Calculated properties

Calculations on the C–F complex (C_Si–Fᵢ) in alpha-quartz SiO₂ [P3₂21, no. 154] (N↑ − N↓ equivalent to 0 μB at q = +1 and 1 μB at q = 0) with HSE (remark: the same atoms are lower as another defect; it has rearranged away from the named sites) yield a transition level above valence band (+1/0) of 3.07 eV and a transition level below conduction band (+1/0) of 4.75 eV.

Calculations on the saddle point for H migration into the Rh(100) surface (most weakly held atom of an adsorbed H layer, 10.4 atoms per nm² (6 per cell), remainder left on the surface, between the shallow (≤ 2.15 Å) and deeper (2.15–4.3 Å) minima, both lowest-energy sites) with rev-vdW-DF2 (remark: the saddle leads to a state with another adatom moved) yield a height of H above the clean surface's top atoms of -2.45 Å, a distance from H to the nearest Rh of 1.68 Å, a distance from H to the nearest other H of the layer of 3.94 Å and a Bader charge of H of -0.10 e.

Calculations on a Ga atom (neighbours O at 1.85, 1.85, 1.86 and 1.92 Å; nearest metal Ga at 3.00 Å; 2.15 Å from the defect) at an O vacancy with one H 2.3 Å away (charge 0; as H on metal; the missing O was bonded to 3 Ga; the metals nearest to the vacant site are Ga at 1.8 Å, Ga at 2.0 Å, Ga at 2.2 Å, Ga at 3.1 Å and Zn at 3.4 Å) in amorphous gallium zinc oxide with an atomic Ga:Zn ratio of 5:1 with r²SCAN (remark: not checked against measurements; a learned potential made the glass; this method's Ga and In couplings were 30 to 70% too small in two measured radicals; the isotropic part lacks core polarization; this form is never the stable one in HSE06) yield an isotropic ⁶⁹Ga hyperfine coupling of 44.8 MHz, a principal ⁶⁹Ga hyperfine value (smallest in size) of 33.3 MHz, a principal ⁶⁹Ga hyperfine value (middle in size) of 37.2 MHz and a principal ⁶⁹Ga hyperfine value (largest in size) of 63.9 MHz.

With HSE, we obtain for a Si vacancy close to the SiO₂/strained Si₀.₇₅Ge₀.₂₅(110) interface (in-plane lattice constant of Si) (8.5 Å into Si₀.₇₅Ge₀.₂₅ from interface 2, local environment 1 Ge + 3 Si) (remark: one site in one model; a nearby site is lower; a lower state of another sort isn't counted; this method missed its lab check; includes rebonding) a vertical level above valence band of Si0.75Ge0.25 (charge -1 to -2) of 1.06 eV, a relaxation energy after the vertical transition (charge -1 to -2) of 0.19 eV, a vertical level above valence band of Si0.75Ge0.25 (charge -2 to -1) of 0.48 eV, a relaxation energy after the vertical transition (charge -2 to -1) of 0.40 eV and a mass-weighted displacement ΔQ between the charge states (-1/-2) of 6.4 amu^½ Å.

With HSE06 ΔSCF on r2SCAN+rVV10 geometries, we obtain for a C atom (in C2H3O2, which has no bond to the surface; bonded to 3 H and C) of reacted acetic acid (split into C2H3O2 (with no bond to the surface) and H (on N)) on AlN(101̄0) with coadsorbed NH₂ and H, one on each first-layer Al and N atom, respectively (surface coverage 1.08 nm⁻²) (remark: not checked against measurements; other products may be lower) a core-level C 1s binding-energy shift (relative to C bonded to 3 H and C in gaseous AcOH) of -2.42 eV.

Calculations on the aqueous cleavage of the Si-Sn bond of SiH2(OH)-SnH3 (a cluster model of SiGeSn) by F⁻ (3 further explicit waters, etchant at 1 mol/L, associative path) with DLPNO-CCSD(T)/CBS//B3LYP-D4 plus ωB97M-V/SMD solvation (remark: this method missed its lab check; the change with temperature is unreliable; rough, as its top isn't a saddle) yield a log10 of the Eyring rate per bond in s⁻¹ (80 °C, 1 mol/L of etchant) of 5.2.

Calculations on a free-standing HfO₂ slab (parent phase: polar orthorhombic Pca21, orientation: (011), cation layers: 8) (c as polar axis, positive polar surface decorated with Cl⁻ and negative one with H⁺, areal density 1 per 37 Å² each) with r2SCAN+rVV10 (remark: not checked against measurements; the bare film is only metastable) yield an energy change from the bare film (per pair of charges put on the faces, taking up HCl, negative if favorable) of -3.569 eV.

With PBEsol on HSE06 geometries, we obtain for B on Si's site next to Mg on Si's site in beta-Si3N4 [P63/m] (charge -2, spin 1/2, about Cs symmetry) a net spin on all the B atoms of -0.01 electrons, a net spin on all the Mg atoms of 0.00 electrons, a net spin on all the N atoms of 0.98 electrons and a net spin on all the Si atoms of 0.03 electrons.

Calculations on the V_O + 2F defect close to the interface of SiO₂ on the polar faces of GaN (1.4 Å deep in a-SiO₂ on N-face GaN (0001̄), interface 2) with HSE (remark: one site in one model) yield a net spin moment (charge state 0) of 0.00 μB.

With HSE06 on r2SCAN geometries, we obtain for an In atom (bonded to 5 O; 2.64 Å from the defect) at interstitial H (charge +1; as a hydroxyl; nearest metals In at 2.6 Å, In at 2.6 Å, Zn at 2.7 Å, Zn at 2.7 Å and In at 3.0 Å) in amorphous 5:1:6 indium-gallium-zinc oxide (remark: such values missed their lab check, which had only other elements; a learned potential made the glass) a quadrupole coupling C_Q of ¹¹⁵In of -108 MHz.

Calculations on the reaction O-GaMe2* + O → O-GaOMe* + Me (ligand's substitution by a radical; following O-H* + GaMe3 → O-GaMe2* + CH4; the grafted Ga is bonded to one O and one OH of the surface) on OH-terminated β-Ga₂O₃(010) with 5.8 terminal OH/nm² plus 5.8 bridging OH/nm² (1.37 nm² surface cell) with r2SCAN+rVV10 (remark: not checked against measurements) yield an adsorption energy before reaction (negative if bound) of -0.57 eV, a reaction energy (from the separated reactants to the separated products) of -1.86 eV, a reaction energy (from the separated reactants to the adsorbed products, before desorption) of -2.08 eV and a desorption energy of the gaseous product of 0.21 eV.

With r²SCAN, we obtain for interstitial Cl in Ti2N [P42/mnm] (another low site, Cl next to 6 Ti and 2 N, 1.77 Å from the nearest ideal Ti site) (remark: not checked against measurements; the lowest interstitial has a host atom off its site, which may take a high barrier to reach) a relative energy (above r2SCAN's most stable site, which has Cl next to 6 Ti, host N displaced off the lattice sites; without zero-point energy) of 0.11 eV.

Calculations on Sn on Ge's site next to a vacancy of Si in zinc-blende SiGe [F-43m] (an ordered alloy, charge +1, spin 1/2, about Cs symmetry, nucleus: Si with 4 Ge at 2.39 to 2.42 Å, 6.01 Å from the atom with the most spin, mean of 2 alike) with HSE (remark: sensitive to the k-mesh; the isotropic part lacks core polarization) yield a principal ²⁹Si hyperfine value (smallest in size) of -0.02 MHz, a principal ²⁹Si hyperfine value (middle in size) of -0.58 MHz and a principal ²⁹Si hyperfine value (largest in size) of -10.1 MHz.

Calculations on Pt on the Ti site in rutile TiO₂ (charge -1, spin 1/2, about D2h symmetry, nucleus: O with 2 Ti at 1.91 to 1.95 Å and 1 Pt at 2.02 Å, 2.02 Å from the atom with the most spin, mean of 4 alike) with HSE yield an isotropic ¹⁷O hyperfine coupling a of -13.7 MHz, an axial ¹⁷O hyperfine coupling b (A∥ = a + 2b) of -1.00 MHz, a quadrupole coupling eQVzz/h of ¹⁷O of -5.95 MHz, a field-gradient asymmetry η of 0.51, a net spin on the atom (in its Voronoi cell) of 0.005 electrons and a net s spin on the atom (in its PAW sphere) of 0.001 electrons.

With rev-vdW-DF2, we obtain for the reaction Ir(hfac)(CO)2(g) + 5/2 O2(g) → Ir(s) + 5/2 CF2O(g) + 2 CO2(g) + 5/2 CO(g) + HF(g) (hfac: hexafluoroacetylacetonate) (remark: this method missed its lab check, putting depositions too far uphill) an electronic reaction energy of -8.55 eV, a reaction free energy with each gas at 1 bar (200 °C) of -12.12 eV, a reaction free energy with each gas at 1 bar (300 °C) of -12.81 eV and a reaction free energy with each gas at 1 bar (400 °C) of -13.50 eV.

Calculations on an O atom (bonded to 3 Ga at 1.88 to 1.96 Å) in amorphous indium gallium oxide with an atomic In:Ga ratio of 1:5 (defect-free quenched configuration #4) with r²SCAN (remark: such values missed their lab check; a learned potential made the glass) yield a quadrupole coupling C_Q of ¹⁷O of 6.78 MHz and a field-gradient asymmetry η of 0.04.

Calculations on the Mg–P complex (Mg_Si–P_Si) in 4H-SiC [P6₃mc, no. 186] (4H polytype, charge +1, spin 1, on the quasi-cubic site of Si and the quasi-cubic site of Si, about C1 symmetry, nucleus: C with 3 Si at 1.85 to 1.87 Å and 1 Mg at 2.15 Å, with the most spin) with r2SCAN on HSE06 geometries yield a net spin on the atom (in its Voronoi cell) of 0.484 electrons.

Calculations on the etch step (*Si)2(*SiH)SiF + HF(g) → (*Si)(*SiH)SiF2 + *SiH (HF breaking the Si-Si back bond; doped with P; P in place of a subsurface Si, two bonds from the site) on (2×1)-reconstructed Si(100) surface with each dimer atom capped by a single H (1.18 nm² surface cell) with HSE06-D3(BJ)//r2SCAN+rVV10 (remark: a state is metallic, and so sensitive to the k-mesh; for very heavy doping, and the dopant's effect is uncertain by about 0.1 eV; its electronic state is in doubt; its k-points omit Γ, so the gap may be too wide) yield a theoretical gap of the thin slab with its surface states (with the products adsorbed) of 0.03 eV.

With r2SCAN+rVV10, we obtain for the band of the scissor of CH2 bonded to C and Ru (mixed with the C-C stretch of CH2 bonded to C and Ru; 2 modes per cell) at the reacting site after the step Ru(dmbd)(CO)3 → Ru(dmbd)(CO)2* + CO* (dmbd = 2,3-dimethylbutadiene) on pristine W(110) slab (cell area 1.1 nm²) (remark: the product may have lower forms) a share of the named motion in the band of 65 %.

With HISS, we obtain for Rh on Ga's site in zinc-blende GaAs [F-43m] (net spin 0 μB at charge +2 and 1 μB at charge +1) (remark: one charge would lose its carrier to a band; such barriers missed their lab check, and real ones can be far lower) a classical capture barrier from the configuration-coordinate curves (hole capture at charge +1) of 0.06 eV and a Marcus capture barrier (hole capture at charge +1) of 0.05 eV.

With r2SCAN+rVV10, we obtain for monoclinic P21/c ZrO₂ with 12.5% cation-site Tb doping and 3.12% of O sites vacant for charge compensation (relaxed lattice parameters and positions (zero stress), one Zr₂₈Tb₄O₆₂ SQS, no configurational averaging) (remark: not checked against measurements) a shortest edge of the pseudocubic cell of 5.181 Å, a middle edge of the pseudocubic cell of 5.245 Å and a longest edge of the pseudocubic cell of 5.332 Å.

Calculations on CHNH(a) → CH(a) + NH(a) at the Al-terminated Ni₂Al₃(101̄1) surface with rev-vdW-DF2 (remark: this method missed its lab check) yield an activation barrier from the adsorbed reactant of 1.41 eV.

With r2SCAN ΔSCF on r2SCAN+rVV10 geometries, we obtain for a C atom (bonded to N and 5 Ta of the surface) of reacted CF (split into C (on N and Ta) and F (on Ta)) on distorted cubic TaN(100) without adsorbates (surface coverage 0.65 nm⁻²) (remark: its lab check passed, but had no case like this; the thin slab distorts; the surface is metastable, as it has a lower form; the slab is probably too thin, so it may be 0.4 eV off; other products may be lower) a core-level C 1s binding energy (from the Fermi level, calibrated to one measured line) of 284.20 eV.

Calculations on the band of the symmetric C-H stretch of CH3 bonded to Si (the lower in wavenumber of 2 such; one mode per cell) at the reacting site after the step O-H* + O-SiMe2(NMe2)* → (O)2SiMe2* + HNMe2 (earlier: SiMe2(NMe2)2 binds at O-H and loses NMe2 as HNMe2) on amorphous InGaZnO₄ with 6.9 OH/nm² (cell area 1.2 nm²) with GGA-PBEsol (remark: one small patch, and a learned potential made the glass; the product may have lower forms) yield a mean length of the stretching bonds of 1.107 Å.

Calculations on a C atom (in C2H3O2; bonded to 3 H and C) of reacted acetic acid (split into C2H3O2 (on La) and H (on O)) on hydroxylated (0001) surface of hexagonal La₂O₃ with 10.0 OH groups per nm² (surface coverage 0.83 nm⁻²) with r2SCAN on r2SCAN+rVV10 geometries (remark: one of several forms of this termination; the surface is metastable, as it has a lower form; other products may be lower) yield a Bader charge of C (ground state) of -0.08 e.

With rev-vdW-DF2, we obtain for N₂H₄* → NH₂NH* + H* on Mo(321) precovered with 1.2 C₆H₆/nm² (surface cell area 1.67 nm²) a N-H distance in the transition state (breaking bond) of 1.41 Å, a magnitude of the transition state's imaginary frequency (rigid slab) of 1254 cm-1, a net Bader charge on the adsorbate in the transition state of -0.35 e and a zero-point correction to the forward barrier of -0.21 eV.

With r2SCAN+rVV10 on rev-vdW-DF2 geometries, we obtain for an ordered monolayer of the sulfonic acid C6H6O3S (R-SO3H → RSO3* + H*, R = phenyl, H* on a surface anion) on (1̄11) face of bare monoclinic ZrO₂ (grafting density 4.51 molecules/nm², 2 per simulation cell) (remark: not checked against measurements) a reaction energy per molecule (from the uncoated surface and the gas, negative if favourable) of -2.77 eV.

Calculations on a single Sb adatom on clean InP(110) with transition-state theory on r2SCAN+rVV10 (remark: this method missed its lab check on barriers) yield a rate per path of hopping in the second easiest direction (25 °C) of 5.7e-06 s⁻¹, a rate per path of hopping in the second easiest direction (100 °C) of 0.021 s⁻¹, a rate per path of hopping in the second easiest direction (250 °C) of 250 s⁻¹ and a rate per path of hopping in the second easiest direction (400 °C) of 44000 s⁻¹.

Calculations on polar orthorhombic (Pca21) HfO2 with Ba on 6.25% of the cation sites and Ta on 12.5% of the cation sites (stress-free, one quasi-random Hf26Ta4Ba2O64 cell, uniform polarization reversal with the polar and spacer layers swapping roles) with GGA-PBEsol (remark: the same calculation in r2SCAN+rVV10 missed its lab check; real films switch at far lower fields) yield an intrinsic coercive field from the path's steepest slope (forward) of 10.3 MV/cm and an intrinsic coercive field from the path's steepest slope (backward) of 8.4 MV/cm.

Calculations on TaSi2 [P6222] (C40 structure, in tension along [10-10], other stresses relaxed) with r²SCAN yield a transverse strain (perpendicular to the load and to [-12-10], at 1% tensile strain) of -0.2 %, a transverse strain (perpendicular to the load and to [-12-10], at 2.5% tensile strain) of -0.4 %, a transverse strain (perpendicular to the load and to [-12-10], at 5% tensile strain) of -0.8 %, a transverse strain (perpendicular to the load and to [-12-10], at 7.5% tensile strain) of -1.1 %, a transverse strain (perpendicular to the load and to [-12-10], at 10% tensile strain) of -1.4 % and a transverse strain (perpendicular to the load and to [-12-10], at 12.5% tensile strain) of -1.7 %.

Calculations on gaseous SiH(NH2) (name: amidohydridosilicon) with binary-encounter-Bethe (BEB) theory on G0W0 levels//ωB97X-D3(BJ) (remark: not checked against measurements) yield an electron-impact ionization rate coefficient (Maxwellian electrons, kT = 2 eV) of 4.2e-16 m³/s, an electron-impact ionization rate coefficient (Maxwellian electrons, kT = 3 eV) of 2.7e-15 m³/s, an electron-impact ionization rate coefficient (Maxwellian electrons, kT = 5 eV) of 1.4e-14 m³/s and an electron-impact ionization rate coefficient (Maxwellian electrons, kT = 10 eV) of 6e-14 m³/s.

With ωB97X-D3(BJ), we obtain for the pre-reaction complex of the gas-phase ligand exchange CrO₂Cl₂ + AlI₃ → CrO₂ClI + AlClI₂ (spin multiplicity 1) an entropy at 298 K and 1 bar relative to the separated reactants of -164.3 J/(mol K), a O-Al distance (additional bond between the two reactants) of 1.96 Å, a O-Al Mayer bond order (additional bond between the two reactants) of 0.48 and a total Hirshfeld charge on the first reactant's atoms of 0.20 e.